DFT results

AgAlSe2 (P42/m), (101) surface, 12.9 Å film by DFT (r2SCAN) -> IP 6.1 eV